DFT results

Formula  System  Method  Remark  Energy of the transition state with respect to the separated reactants [eV]  Energy barrier with respect to the adsorbed state [eV]
methylated a-SiO₂ (SiOCH model) with 2.8 Si-CH₃ and 1.4 OH per nm²  reaction [CH3O3S]* + Ru(tmm)(CO)3 → [CH3O3S]Ru(tmm)(CO)2* + CO (Ru(tmm)(CO)3 = tricarbonyl(trimethylenemethane)ruthenium) at a full inhibitor layer of methanesulfonic acid (bound by MeSO3H + OH* → CH3SO3* + H2O; 0.7 per nm²), 1.45 nm² cell  rev-vdW-DF2//r²SCAN+rVV10  not checked against measurements; an unconfirmed saddle; one patch of a glass that a learned potential made; the slab may have a lower form  1.50  1.91